When a V_Te^× center in Cd3 In1 Sb1 Te3 (No. 160) is calculated with r2SCAN+rVV10, the change of the net moment by a vacancy is 0.00 μB.
When a V_Se^× center in Ge1 Hg2 Se4 (No. 82) is calculated with r2SCAN+rVV10, the change of the net moment by a vacancy is 0.00 μB.
When a neutral Ga vacancy in Ga2TeSe2 (I41md) is calculated with r2SCAN+rVV10, the change of the net moment by a vacancy is 1 μB.
When a neutral C vacancy in Hf2TaC3 (C2/m) is calculated with DFT (r2SCAN), the change of the net moment by a vacancy is 0.00 μB.